With PBEsol, we obtain for Cd2AuAg [Fm-3m] an E_form of -0.15 eV/atom.